DFT results

[DD-RSH-CAM] sinoite (disilicon dinitride oxide), point defect As_Si (remark: this method missed its lab check): highest stable charge = 1 e